Simulation summary

- a-InGaZnO4 (low density, 5.53 g/cc), O atom (neighbours Ga at 1.85 Å (which has 4 O), Zn at 2.03 Å (3 O), In at 2.07 Å (5 O); 3.57 Å from the defect) at an O vacancy holding one H (charge +1; as H on metal; the missing O was bonded to 3 In and 1 Zn; nearest metals In at 1.8 Å, In at 2.5 Å, In at 2.8 Å, In at 2.9 Å and Zn at 3.0 Å): r2SCAN (remark: such values missed their lab check; a learned potential made the glass) ¹⁷O C_Q 5.68 MHz, EFG asymmetry parameter η 0.39